Calculated properties

With HSE06 on r²SCAN geometries, we obtain for an O atom (bonded to 3 In; 2.62 Å from the defect) at an O vacancy holding one H (charge -1; as H on metal; the missing O was bonded to 2 In, 1 Ga and 1 Zn; nearest metals In at 1.5 Å, In at 1.8 Å, In at 2.6 Å, In at 2.8 Å and Ga at 3.4 Å) in amorphous indium gallium zinc oxide with an atomic ratio of In:Ga:Zn = 2:3:1 (remark: such values missed their lab check; a learned potential made the glass; metals trap two of the electrons, and in HSE06 such forms are almost never as stable as charge +1) a C_Q (e²qQ/h) of ¹⁷O of 5.77 MHz.
Calculations on the O adatom on freestanding monolayer buckled arsenene with rev-vdW-DF2 (remark: an unsure charge correction; such values missed their lab check) yield a charge-state transition level (-2/0) referenced to the VBM of 2.29 eV, a charge-state transition level (-2/0) under the CBM of -0.72 eV and a (0/-2) charge transition level relative to the vacuum level of -3.21 eV.
Calculations on Al0.67Sc0.33N in the NaCl (B1) structure containing 8.33% gadolinium on the metal sites (relaxed lattice parameters and positions (zero stress), one Al28Sc16Gd4N48 SQS, no configurational averaging) with DFT (r2SCAN) (remark: the same calculation in r2SCAN+rVV10 missed its lab check) yield an energy difference from the wurtzite phase, E − E_wurtzite of 203.9 meV per formula unit.
With hybrid DFT (HSE06), we obtain for an Al-for-Hf substitution in HfO2 (hafnium oxide) (Pca21, #29) (charge +1, spin 1, about C1 symmetry, nucleus: O with 1 Al at 1.94 Å and 3 Hf at 2.14 to 2.39 Å, 2.68 Å from the atom with the most spin) (remark: a lower, rearranged state exists; the electron may be partly the host's own) a ¹⁷O HFC principal value Aii (lowest in magnitude) of 0.79 MHz, a ¹⁷O principal hyperfine coupling constant (middle by magnitude) of 1.23 MHz, a largest-magnitude principal value of the ¹⁷O hyperfine tensor of -9.09 MHz and a core correction A1c to the ¹⁷O Fermi-contact hyperfine coupling of 2.80 MHz.
With r²SCAN ΔSCF, we obtain for an O atom (neighbours Ga at 1.83 Å (which has 4 O), Zn at 1.96 Å (4 O), In at 2.13 Å (6 O)) in amorphous InGaZnO4 (cooled at 270 K/ps) (defect-free, quenched sample 1) (remark: not checked against measurements; a learned potential made the glass) a core-electron binding energy shift ΔCEBE of O 1s from the O mean in the defect-free film of -0.04 eV.
Calculations on the binding of F⁻ to [RuF4(H2O)2] in water to give [RuF5(H2O)]⁻ and H2O with PBE0-D3(BJ)/SMD//B3LYP-D4 with no outer waters (remark: the same calculation in ωB97M-V/SMD missed its lab check; the method's mean absolute error on like measurements is 8.8 log units) yield a log10 K_assoc at T = 25 °C of 16.4.
With RPBE//rev-vdW-DF2, we obtain for the reaction CH3C(O)CHC(CH2)O* + O* → CH2C(O)CHC(CH2)O* + OH* on Mo(321) (remark: not checked against measurements) a ΔE_rxn (species adsorbed separately) of 0.47 eV.
Calculations on Zn adatom on free-standing graphene with a tetravacancy (one C and its three nearest neighbours removed) (at the relaxed adatom position) with r²SCAN+rVV10 (remark: this method missed its lab check) yield a vertical distance from the sheet midplane of 2.89 Å.
With optB88-vdW//rev-vdW-DF2, we obtain for the reaction Sc(acac)3* + H* → Sc(acac)2* + Hacac* on Al/Sc-terminated Al3Sc(111) (Hacac: acetylacetone (enol), acac: acetylacetonate) (remark: this method puts whole depositions too far uphill) a ΔE_rxn (species adsorbed separately) of 1.29 eV.
With CCSD(T)//ωB97X-D3(BJ), we obtain for gaseous IrMeF (name: fluoro(methyl)iridium) (remark: not checked against measurements; includes a large, rough spin-orbit shift; a ground state's spin is unsure) an EA (adiabatic, to the rearranged anion) of 2.52 eV.
Calculations on an I atom (bonded to Si, and to Ti of the surface; one of 2 alike) of intact adsorbed SiH2I2 on bare C54-TiSi2(001) (coverage 0.64 per nm²) with r²SCAN ΔSCF on r²SCAN+rVV10 geometries (remark: its lab check passed, but had no case like this; the thin slab distorts; the surface is metastable, as it has a lower form; at best metastable, as a reacted form is lower) yield an I 3d5/2 binding energy (referenced to the Fermi level, calibrated to one measured line) of 620.85 eV.
With detailed balance with unit sticking on r²SCAN+rVV10//rev-vdW-DF2, we obtain for the Al/Co-terminated CoAl(110) slab with adsorbed Al(iPr-amd)(CH3)2 (iPr-amd: N,N'-diisopropylacetamidinate) (remark: the same calculation in rev-vdW-DF2 missed its lab check on binding energies; the slab's lower magnetic state isn't used) a log10 k_des(200 °C) in s⁻¹ of 4.9, a log10 k_des(300 °C) in s⁻¹ of 7.8 and a log10 k_des(400 °C) in s⁻¹ of 9.8.
With r²SCAN+rVV10, we obtain for a 6-atom W cluster on CH3-terminated Si(111), with one CH3 per top-layer Si atom (lowest-energy 3D or upright configuration) a minimum intra-cluster W-W bond length of 2.40 Å, a shortest distance to a surface H atom of 2.10 Å, a total Bader charge of the cluster of 0.43 e, a net spin magnetisation of the cluster by Hirshfeld partitioning of 1.5 μ_B and a cluster–support adhesion energy, E_adh (gas-phase cluster fixed in the adsorbed geometry as reference, positive for binding) of 1.72 eV.
With ωB97X-D3(BJ), we obtain for gaseous HfCl4(OH2) (name: aquatetrachlorohafnium) a largest chlorine–hafnium–oxygen bond angle of 172 °.
With r²SCAN+rVV10, we obtain for a free-standing (100) film of 6 cation layers cut from cubic (fluorite, Fm-3m) CeO2 (bare) (remark: not checked against measurements) a CN_eff (cation layer 1 from the surface, two-face average) of 5.3, a CN_eff (cation layer 2 from the surface, two-face average) of 7.5 and a CN_eff (cation layer 3 from the surface, two-face average) of 7.8.
With HSE06 on r²SCAN geometries, we obtain for an O atom (bonded to 4 In at 2.11 to 2.26 Å) in amorphous indium gallium zinc oxide with an atomic ratio of In:Ga:Zn = 10:1:1 (undefected host, quenched structure no. 4) (remark: such values missed their lab check; a learned potential made the glass) a C_Q (e²qQ/h) of ¹⁷O of 1.08 MHz.